DFT results

HfGeSi₄O₁₂ (space group C2, No. 5), 3 GPa by DFT (PBEsol) -> change in volume -9.381 %
In₂AlAs₂Sb (space group P3m1, No. 156), 1 GPa by DFT (r2SCAN) -> change in volume -1.717 %
Pb₂HfZrO₆ (space group R3m, No. 160), 6 GPa by DFT (PBE) -> change in volume -4.245 %
Au₇Ag₃Sn₂Bi₃ (space group P3m1, No. 156), 4.5 GPa by DFT (PBE) -> change in volume -5.300 %
Ge₂Ga₂Se₅ (space group P3̄m1, No. 164), 2 GPa by rev-vdW-DF2 -> change in volume -4.043 %
SnGeN2 (space group I-42d), at 8 GPa by DFT (r2SCAN) -> change in volume -6.557 %
AlB₃N₄ (space group R3m, No. 160), 4.5 GPa by DFT (PBE) -> change in volume -1.468 %
TaNbS₅ (space group I4mm, No. 107), 1 GPa by DFT (PBEsol) -> change in volume -1.804 %